Computed values

Q: What does LAK give for MgSc7 (P-6m2) (+2.4% biaxial strain in the (0001) plane, other dimensions held)?
A: The N(E) within ~0.2 eV of EF is 1.775 states/eV per atom.

Q: What does DFT-PBEsol give for vanadium disulfide (VS2) (Imma)?
A: The N(E) within ~0.2 eV of EF is 0.395 states/eV per atom, the spin polarisation of the electronic states near the Fermi level is 67.84 % and the largest on-site spin moment is 0.886 μB.

Q: What does DFT-PBE give for K2TaF4Cl2 (P4/mmm) (remark: doubtful)?
A: The N(E) within ~0.2 eV of EF is 0.679 states/eV per atom.

Q: What does DFT-PBEsol give for Ag2CuSn (Pmm2) (+1% uniaxial strain along [001], other dimensions held)?
A: The N(E) within ~0.2 eV of EF is 0.274 states/eV per atom, the strain energy per atom is 0.650 meV atom⁻¹ and the uniaxial stress (+ tensile, − compressive) is 1.303 GPa.

Q: What does DFT-PBE give for Nb4CNS2 (P-3m1) (+3.6% shear strain between [1-100] and [0001])?
A: The N(E) within ~0.2 eV of EF is 0.552 states/eV per atom, the strain energy per atom is 5.231 meV atom⁻¹ and the shear component of the stress tensor is 3.311 GPa.

Task: estimate the DFT (LDA) result for delta′-Ti2N (I41/amd) (+3% biaxial strain in the (001) plane).
Answer: N(E) within ~0.2 eV of EF 0.486 states/eV per atom, strain energy per atom 31.72 meV atom⁻¹ and mean biaxial stress (tension positive) 12.84 GPa

Task: estimate the DFT-PBE result for TaCu (R-3m).
Answer: N(E) within ~0.2 eV of EF 0.763 states/eV per atom and ⟨vF⟩ 5.228 10⁵ m/s

Q: What does LAK give for Fe2Co3Pt3 (P4mm) (on the lattice of Fe2Co3Ni3)?
A: The N(E) within ~0.2 eV of EF is 0.462 states/eV per atom, the spin polarisation of the electronic states near the Fermi level is -45.02 % and the largest on-site spin moment is 3.175 μB.

Task: estimate the DFT-PBE result for Li2MnFeO4 (I-4m2) (+2% uniaxial strain along [110], other dimensions held).
Answer: N(E) within ~0.2 eV of EF 0.399 states/eV per atom, spin polarisation of the electronic states near the Fermi level -40.03 %, largest on-site spin moment 3.815 μB, strain energy per atom 2.075 meV atom⁻¹ and uniaxial stress (+ tensile, − compressive) 4.475 GPa

Q: What does rVV10 give for palladium diselenide (PdSe2) (P63/mmc)?
A: The N(E) within ~0.2 eV of EF is 0.606 states/eV per atom and the ΔE (vs. Pbca phase) is 229.2 meV atom⁻¹.

Q: What does DFT (r2SCAN) give for Ga3NPAs (P3m1)?
A: The N(E) within ~0.2 eV of EF is 0.064 states/eV per atom.

Q: What does PW91 give for FeNiB2 (Amm2) (-1.5% biaxial strain in the (001) plane, other dimensions held)?
A: The N(E) within ~0.2 eV of EF is 0.431 states/eV per atom, the ⟨vF⟩ is 3.162 10⁵ m/s, the spin polarisation of the electronic states near the Fermi level is 7.00 % and the largest on-site spin moment is 0.930 μB.